DFT results

crystal  case  method  remark  log10 of the association constant at 25 °C  standard Gibbs energy of reaction (ΔrG°) at 25 °C [kJ mol⁻¹]
complexation reaction [Ce(H₂O)₈]³⁺ + C₂O₄²⁻ = [Ce(C₂O₄)(H₂O)₆]⁺ + 2 H₂O in water  ligand, in any protonation state: oxalate  ωB97M-V/SMD//B3LYP-D4 with no outer waters  this method missed its lab check; the method's mean absolute error on like measurements is 8.1 log units  14.3  -81.6